{"formula": "Re-doped HfS2 (P3̅m1), 2.08% Re_Hf, 3.1×10²⁰ cm⁻³", "case": "bulk layered host, neutral dopants in periodic supercell geometry, lattice parameters held at undoped r2SCAN+rVV10 values, site sym. -3m", "xc": "r²SCAN+rVV10", "remark": "not checked against measurements", "⟨d_NN⟩ around Re [Å]": 2.462, "off-site displacement of the rhenium atom [Å]": 0.00, "total magnetic moment per dopant [μ_B]": 3, "avg. NN bond length of the replaced host atom (undoped) [Å]": 2.539}
{"formula": "zinc-blende gallium(III) arsenide", "sg": "#216", "case": "As-on-Ga antisite defect complexed with a B-for-Ga substitution (AsGa–BGa), charge +2, atom: Ga with 4 As at 2.43 to 2.50 Å, 3.9 Å from the defect", "xc": "HSE06 ΔSCF on r²SCAN geometries", "remark": "such values missed their lab check, which had only other elements; one k-point can split like atoms by about 0.3 eV", "Ga 2p core-electron binding energy shift (ΔCEBE) relative to the pristine lattice [eV]": 0.53}
{"formula": "CFCCHC(CF2)O adsorbed on Al/Cu-terminated θ-CuAl2(101)", "xc": "r²SCAN+rVV10//rev-vdW-DF2", "remark": "the same calculation in rev-vdW-DF2 missed its lab check; the surface itself rearranges", "formation energy w.r.t. H2O(g) + CH4(g) + HF(g) + H2(g) [eV]": 9.16}
{"formula": "inward migration of atomic fluorine at the (100) surface of rhodium", "case": "10.4 fluorine adatoms per square nanometer (6 per cell), all left on the surface but the most weakly bound, which moves from its best buried site no deeper than 2.15 Å to its best site 2.15 to 4.3 Å deep", "xc": "r²SCAN+rVV10 on rescaled rev-vdW-DF2 geometries", "remark": "not checked against measurements; metastable, as a structure with another adatom moved lies lower; the saddle leads to a state with a displaced host atom; the saddle leads to a state with another adatom moved; not the effective barrier, as the route passes a lower minimum that would trap the atom", "energy of the saddle point relative to the starting site, without zero-point energy [eV]": 2.71}
{"formula": "the gas-phase ion-pair formation e⁻ + In(NH2)(NHtBu)2 → In(NH2)(NHtBu)⁻ + NHtBu⁺ (rearranged) + e⁻", "xc": "ωB97M-V//ωB97X-D3(BJ)", "remark": "not checked against measurements", "thermochemical reaction threshold ΔE(0 K) [eV]": 5.87}
{"formula": "elementary step HCOOH* → COOH* + H* on Ru(0001) precovered with 1.3 cyclopentadienyl groups per nm²", "case": "surface cell area 1.59 nm²", "xc": "harmonic transition-state theory on RPBE//rev-vdW-DF2", "log10 of the forward rate constant in s⁻¹ at 200 °C": 7.5, "log10 of the forward rate constant in s⁻¹ at 300 °C": 8.3, "log10 of the forward rate constant in s⁻¹ at 400 °C": 9.0, "log10 of the backward rate constant in site⁻¹ s⁻¹ at 300 °C and unit coverages": 3.3}
{"formula": "α-cristobalite SiO2(101) with 4.9 single silanols per nm²", "case": "N atom (in C4H12NO3Si; bonded to H, C and Si; accepting an H bond from O, donating an H bond to O) of the adsorbed product of the step O-SiH2(NHtBu)* + O3 → O-SiH(NHtBu)(OOOH)* (earlier: SiH2(NHtBu)2 binds at O-H and loses NHtBu as tBuNH2), coverage 0.61 per nm²", "xc": "PBEsol ΔSCF on r²SCAN+rVV10 geometries", "remark": "not checked against measurements; the product may have lower forms", "core-level N 1s binding-energy shift (relative to N bonded to H, C and Si in gaseous SiH2(NHtBu)2) [eV]": 0.62}
{"formula": "amorphous phase of In-Ga-Zn-O with 2:1:1 cation stoichiometry", "case": "O atom (bonded to 2 In and 1 Ga at 1.88 to 2.25 Å), defect-free, melt-quenched sample 8", "xc": "HSE06 on r²SCAN geometries", "remark": "such values missed their lab check; a learned potential made the glass", "¹⁷O C_Q [MHz]": 3.53}
{"formula": "C on O's site with added H near the interface of amorphous HfO2 on amorphous In3GaZn2O8", "case": "6.4 Å into the amorphous In3GaZn2O8 from interface 2", "xc": "HISS", "remark": "one site in one model; shallow levels aren't counted; the passivant doesn't stay bonded at the defect; includes a wider rearrangement of the stack", "thermodynamically stable charge state with E_F at the valence band maximum of amorphous In3GaZn2O8 [e]": 7, "stable defect charge for the Fermi level at the bottom of the conduction band of amorphous In3GaZn2O8 [e]": 5}
{"formula": "monoclinic gallium(III) oxide", "case": "Ca-for-Ga substitution complexed with a Ga vacancy (CaGa–VGa), at Ga sites with 4 O neighbors (average 1.84 Å) and 4 O neighbors (average 1.84 Å), spin moment 4 μB in the +2 charge state and 3 μB in the +1 charge state, with the +1 charge state in a metastable structure", "xc": "DD-r²SCAN", "remark": "it has rearranged away from the named sites; one charge is never the lowest (negative U); the same atoms are lower as another defect; the spin is unsure; the host also self-traps holes; such barriers missed their lab check, and real ones can be far lower", "Marcus activation energy for hole capture by the defect in charge state +1 [eV]": 0.01}
{"formula": "theta-Al2O3", "sg": "C2/m", "case": "vacancy of Al next to interstitial H, charge +1, spin 3/2, on the Al site with 4 O at a mean 1.77 Å, about Cs symmetry, nucleus: O with 3 Al at 1.80 to 1.94 Å, 3.0 Å from the atom with the most spin, mean of 2 alike", "xc": "DFT-HSE06", "¹⁷O principal hyperfine coupling constant (smallest in magnitude) [MHz]": 12.1, "¹⁷O principal hyperfine coupling constant (middle by magnitude) [MHz]": 12.6, "¹⁷O principal hyperfine coupling constant (largest in magnitude) [MHz]": -66.8, "core-polarization contribution to the ¹⁷O isotropic hyperfine coupling constant [MHz]": 22.4}
{"formula": "zirconium mononitride", "sg": "#225", "case": "brittle cleavage parallel to the (110) crystallographic plane, both surfaces Zr–N terminated, initial interplanar distance 1.62 Å at the cleavage plane", "xc": "RPBE on rescaled r²SCAN geometries", "remark": "not checked against measurements", "relaxed W_sep (1×1 cell, total for the two surfaces) [J/m2]": 4.70, "sum of the unrelaxed surface energies of the two cleavage faces (γ_1 + γ_2) [J/m2]": 5.16, "peak cohesive stress in unrelaxed cleavage, approximated by the stress at r2SCAN's peak-stress opening [GPa]": 35.4}
{"formula": "amorphous phase of In-Ga-Zn-O with 1:1:2 cation stoichiometry", "case": "In atom (with a share of the trapped electrons; neighbours O at 2.11, 2.14, 2.29 and 2.30 Å; nearest metal Ga at 2.67 Å; 1.62 Å from the defect) at an O vacancy (charge 0; the missing O was bonded to 1 In, 1 Ga and 2 Zn; nearest metals Ga at 1.6 Å, In at 1.6 Å, Zn at 2.7 Å, Zn at 2.9 Å and Ga at 3.1 Å)", "xc": "LAK ΔSCF on r²SCAN geometries", "remark": "not checked against measurements; a learned potential made the glass", "core-electron binding energy shift ΔCEBE of In 3d from the In mean in the defect-free film [eV]": -0.22}
{"formula": "monoclinic ZrO2", "sg": "P21/c", "case": "Ge on Zr's site next to La on Zr's site, charge 0, spin 1/2, about C1 symmetry, nucleus: Ge with 6 O at 1.87 to 2.03 Å, part of the defect, 2.92 Å from the atom with the most spin", "xc": "r²SCAN on HSE06 geometries", "remark": "a lower, rearranged state exists; the isotropic part lacks core polarization", "⁷³Ge isotropic HF parameter a [MHz]": 5.36, "⁷³Ge axial hyperfine parameter b (defined by A∥ = a + 2b) [MHz]": 0.19}
{"formula": "N dangling bond (backed by two Si) near the interface of Si3N4 on the polar faces of Al0.25Ga0.75N", "case": "2.4 Å into the amorphous Si3N4 from interface 2, the N face, (000-1), of Al0.25Ga0.75N against Si3N4, total charge 0, reaction: N-H + H′2 → N-H′ + HH′", "xc": "DFT-HSE06", "remark": "one path at one site in one model; an end point may not be fully relaxed; not checked against measurements", "energy of the reaction's starting structure, taking the isolated uncharged passivated site plus H2 in vacuum as zero [eV]": 0.41}
{"formula": "ZrSSe (S/Zr/Se, bottom to top) atop monolayer SnSe2, AbC AcB stacking", "case": "stacking listed bottom to top, anions in uppercase, layers strained to a common in-plane lattice constant", "xc": "rev-vdW-DF2", "remark": "not checked against measurements", "valence band maximum with respect to the top-surface vacuum level [eV]": -6.078, "CBM vs. vacuum (top surface) [eV]": -5.497}
{"formula": "Fe", "sg": "Im-3m", "case": "Cl migration by the interstitial mechanism, ferromagnetic, at the highest saddle for diffusion in three dimensions, Cl next to 6 Fe", "xc": "RPBE", "minimum Cl-Fe distance [Å]": 2.00, "distance from Cl to the nearest ideal Fe lattice site [Å]": 1.49, "site-to-site distance d for the Cl jump [Å]": 0.71}
{"formula": "HF attack on a SiH2(GeH3)-GeH3 cluster representing SiGe with Si–Ge bond rupture in aqueous medium", "case": "explicit solvation by 6 further H2O, 1 mol dm⁻³ etchant, by an associative mechanism", "xc": "ωB97M-V/SMD//B3LYP-D4", "remark": "this method missed its lab check; rough, as its top isn't a saddle; ωB97M-V's barriers for Ge and SiGe are far above those from measured etch rates", "Gibbs free energy of activation ΔG‡ at 25 °C for the greatest climb from the reactants or any previously reached minimum [kJ mol⁻¹]": 87.2, "base-10 logarithm of the per-bond Eyring rate in s⁻¹ at 25 °C and an etchant concentration of 1 mol L⁻¹": -2.5, "log10 k_Eyring (second order, per bond, k in L mol⁻¹ s⁻¹, dilute limit, 25 °C)": -2.5}
{"formula": "substitutional chlorine impurity (Cl_O) in an amorphous oxide of In and Zn in the atomic ratio 1:3", "case": "former O site (originally 3 × In at 2.08/2.11/2.35 Å, 1 × Zn at 2.15 Å)", "xc": "DFT-r2SCAN", "remark": "a learned potential made the glass; not checked against measurements; one site in one model; includes a lasting rearrangement of the glass", "Fermi level, counted upwards from the conduction band minimum, at which the ion takes two electrons and parts into a neutral O vacancy and a distant ion (charge +1) [eV]": 0.54}
{"formula": "amorphous In-Ga mixed oxide with a molar In-to-Ga ratio of 3:1", "case": "H atom (of a hydroxyl; nearest O at 1.004 and 1.60 Å; its O has In at 2.24 Å (which has 6 O), In at 2.28 Å (5 O), In at 2.33 Å (6 O)) at interstitial H (charge +1; as a hydroxyl; nearest metals In at 2.6 Å, In at 2.6 Å, In at 2.6 Å, In at 2.8 Å and In at 3.2 Å)", "xc": "DFT-r2SCAN", "remark": "such values missed their lab check, which had only other elements; a learned potential made the glass; includes a lasting rearrangement of the glass", "²H NMR quadrupolar coupling parameter C_Q [MHz]": 0.181, "asymmetry parameter η of the electric field gradient tensor": 0.03}
{"formula": "WO3", "sg": "P21/c", "case": "Er on W's site", "xc": "DD-RSH-CAM", "remark": "this charge state isn't settled", "d_min(Er–O), q = +1 [Å]": 2.10, "magnitude of the Er displacement from its lattice site for defect charge +1 [Å]": 0.20, "d_min(Er–O), q = 0 [Å]": 2.10, "magnitude of the Er displacement from its lattice site for defect charge 0 [Å]": 0.40, "d_min(Er–O), q = -3 [Å]": 2.11, "magnitude of the Er displacement from its lattice site for defect charge -3 [Å]": 0.10}
{"formula": "monoclinic hafnia", "case": "F-for-O substitution complexed with a S-for-O substitution (FO–SO), charge 0, spin 1/2, on the O site with 3 Hf at a mean 2.08 Å and the O site with 3 Hf at a mean 2.08 Å, about C1 symmetry, nucleus: Hf with 6 O at 2.03 to 2.32 Å and 1 S at 2.40 Å, 4.45 Å from the atom with the most spin", "xc": "PBEsol on HSE06 geometries", "remark": "this charge is never the stable one", "local spin population from Voronoi analysis [electrons]": 0.006}
{"formula": "polar Pca2₁ phase of HfO2 with 6.25 cat.% Mg and 6.25 cat.% W", "case": "zero stress, one Hf28Mg2W2O64 special quasirandom structure (SQS)", "xc": "DFT-HSE06", "remark": "not checked against measurements", "computed E_gap (counting any defect levels) [eV]": 4.10}
{"formula": "Si–O bond cleavage in Si(C2H5)(CH3)2-OSiH3 (silylated oxide or low-k film cluster model) by OH⁻ in aqueous solution", "case": "explicit solvation by 3 further H2O, 1 mol dm⁻³ etchant, by an associative mechanism", "xc": "r²SCAN-D4/SMD//B3LYP-D4", "remark": "this method missed its lab check; the change with temperature is unreliable", "base-10 logarithm of the per-bond Eyring rate in s⁻¹ at 80 °C and an etchant concentration of 1 mol L⁻¹": 0.5}